{"formula": "Co12MoNb2Ta", "sg": "#107", "case": "neutral Mo_Co (site 3 of 4), 32-atom cell", "xc": "r2SCAN+rVV10", "N(E) within ~0.4 eV of E_F [states/eV per atom]": 0.811}
{"formula": "Al3Cu2Ag3", "sg": "#160", "case": "Zn_Al (next to 9 Al and 3 Cu), 1 in 12", "xc": "GGA-PBEsol", "N(E) within ~0.4 eV of E_F [states/eV per atom]": 0.281}
{"formula": "InAg5", "sg": "#160", "case": "Mg_In, 1 in 4", "xc": "r²SCAN", "remark": "doubtful", "N(E) within ~0.4 eV of E_F [states/eV per atom]": 0.261}
{"formula": "ordered NbWS2.5Se1.5", "sg": "#8", "case": "neutral V_Se (site 3 of 3), 24-atom cell", "xc": "rev-vdW-DF2", "N(E) within ~0.4 eV of E_F [states/eV per atom]": 0.460}
{"formula": "VTa4N5", "sg": "#187", "case": "neutral O_i, 40-atom cell", "xc": "mTASK", "N(E) within ~0.4 eV of E_F [states/eV per atom]": 0.082}
{"formula": "PtPd3Bi8", "sg": "R-3", "xc": "optB88-vdW", "N(E) within ~0.4 eV of E_F [states/eV per atom]": 0.443}
{"formula": "Y4AsP2", "sg": "#11", "case": "neutral As_P, 28-atom cell", "xc": "r²SCAN", "N(E) within ~0.4 eV of E_F [states/eV per atom]": 0.544}
{"formula": "BaNiCu2", "sg": "R3m", "xc": "GGA-PBEsol", "N(E) within ~0.4 eV of E_F [states/eV per atom]": 0.583}